DFT results

ωB97M-V//ωB97X-D3(BJ) gives gaseous HfCl2(NEt2) (name: dichloro(diethylamido)hafnium) a Hf 5d share of the extra electron's orbital in the relaxed anion of 48 %, a Hf 6s share of the extra electron's orbital in the relaxed anion of 44 %, a share of the extra electron's orbital in the relaxed anion that lies outside the free atoms' occupied shells of 6 % and a root-mean-square radius of the extra electron's orbital in the relaxed anion of 2.1 Å.
ωB97M-V//ωB97X-D3(BJ) predicts that gaseous HfCl2(NH2)2 (name: diamidodichlorohafnium) has a Hf 5d share of the extra electron's orbital in the relaxed anion of 59 %, a Hf 6s share of the extra electron's orbital in the relaxed anion of 29 %, a share of the extra electron's orbital in the relaxed anion that lies outside the free atoms' occupied shells of 6 % and a root-mean-square radius of the extra electron's orbital in the relaxed anion of 1.9 Å.